Calculated properties

Compound & Space group & Case & Theory & Remark & Result \\
\hline
wurtzite gallium mononitride & - & Co_Ga defect, M_tot = 4 μ_B at q = 0, M_tot = 3 μ_B at q = -1 & DD-r2SCAN & such values missed their lab check & vertical emission energy for radiative electron capture at charge state 0 1.49 eV; vertical optical ionization energy, electron to the conduction band, initial charge state -1 2.54 eV; vertical emission energy for recombination of a valence band hole with the defect in charge state -1 1.15 eV; optical ionization energy (vertical) for hole detrapping from charge 0 2.20 eV \\
gas-phase DEA reaction CrOF3 + e⁻ → CrOF2 + F⁻ & - & - & r2SCAN-D4//ωB97X-D3(BJ) & not checked against measurements & thermodynamic threshold energy at 0 K 0.81 eV \\
the gas-phase ion-pair formation e⁻ + ZrF4(PMe3) → ZrF4⁻ + PMe3⁺ + e⁻ & - & - & B2GP-PLYP-D3(BJ)//ωB97X-D3(BJ) & not checked against measurements & thermodynamic threshold energy at 0 K 8.09 eV \\
the gas-phase reaction TiH4 + NH3 → TiH3(NH2) + H2 & - & - & transition-state theory on ωB97M(2)//PBE0-D3(BJ) & not checked against measurements; the reactants first form a complex; the barrier from the reactants' complex may be much higher; at the collision or kT/h limit & log10 of the pseudo-first-order rate constant in s⁻¹ at 100 Pa of co-reactant and 200 °C 7.0; log10 of the pseudo-first-order rate constant in s⁻¹ at 100 Pa of co-reactant and 300 °C 7.0 \\
hexagonal Re (rhenium) & P6_3/mmc & diffusion of interstitial H, highest-lying saddle-point configuration for hydrogen migration in the [001] direction, 3-fold coordinated by rhenium & DFT (r2SCAN) & - & H Bader charge -0.36 e; Bader atomic volume of hydrogen 2.7 Å3 \\
neutral B atom interacting with a neutral N atom in vacuum & - & lowest-energy electronic solution found, vs. two non-interacting atoms & scalar-relativistic ωB97M-V & not checked against measurements & pair potential V(r) at r = 0.6 Å 66.53 eV; pair potential V(r) at r = 0.7 Å 35.47 eV; pair potential V(r) at r = 0.8 Å 16.72 eV; pair potential V(r) at r = 0.9 Å 5.973 eV; pair potential V(r) at r = 1 Å 0.074 eV; pair potential V(r) at r = 1.1 Å -2.821 eV \\
reaction MoI4(g) + 3 SiH3CH3(g) → MoSi2(s) + SiI4(g) + 9/2 H2(g) + 3 CH3(g) & - & - & RPBE//rev-vdW-DF2 & this method missed its lab check, putting depositions too far uphill & electronic reaction energy ΔEr 3.56 eV; free energy change of the reaction at 200 °C, 1 bar of each gas 0.74 eV; free energy change of the reaction at 300 °C, 1 bar of each gas 0.25 eV; free energy change of the reaction at 400 °C, 1 bar of each gas -0.25 eV \\
hydrogen-passivated silicon (110) surface & - & reaction SiHCl(g) + H* → SiH2Cl* (insertion in a surface bond) at a surface Si atom, periodic surface cell, 1.25 nm² & HSE06-D3(BJ)//r2SCAN+rVV10 & not checked against measurements & ΔE_ads before reaction (negative if bound) -0.87 eV; reaction energy from separated reactants to product -2.55 eV \\